First-principles data

crystal, symmetry, system, method, remark, formation enthalpy [eV]
BiIn2NiPd, P3m1, "point defect V(Bi)×, 30-atom supercell, elemental reference states", SevenNet-0 (machine-learned potential), -, 0.59
Bi2In2Sr2As, C2/m, "point defect V(As)×, 28-atom supercell, elemental reference states", vdW-DF-cx, doubtful: it includes the strain energy of another functional's geometry, 1.65